{"formula": "amorphous Si₃N₄, surface groups: 4.3 NH₂/nm² + 4.3 NH/nm²", "case": "reaction [C5H7O2]* + Mo(NMe2)4 → NMe2* + [C5H7O2]Mo(NMe2)3 (Mo(NMe2)4 = tetrakis(dimethylamido)molybdenum) at a full inhibitor layer of acetylacetone (enol) (bound by Hacac + NH2* → C5H7O2* + NH3; 3.4 per nm²), 1.16 nm² surface unit cell, gas-phase pressure of 10 Pa", "xc": "transition-state theory on optB88-vdW//r2SCAN+rVV10", "remark": "not checked against measurements; from a constrained structure, not a true saddle; its edge-sharing tetrahedra may be unusually reactive; one patch of a glass that a learned potential made; the final products' energy is unknown; the slab has a lower form; with estimated vibrations", "log10(r_net / s⁻¹) per site at 150 °C, competing reactions neglected": -55.0, "log10(r_net / s⁻¹) per site at 250 °C, competing reactions neglected": -45.1, "log10(r_net / s⁻¹) per site at 350 °C, competing reactions neglected": -38.3}